Calculated properties

Formula  Space group  Functional  Result
SrCoAl$_{4}$  Pmma  r2SCAN meta-GGA  density 3.75 g/cm³; energy above competing phases 26 meV/atom; cohesive energy 3.84 eV/atom; states at Fermi level 0.36 per eV per atom
europium(II) metaborate (EuB$_{2}$O$_{4}$)  Pbcn  HSE06 hybrid DFT  calculated band gap 2.47 eV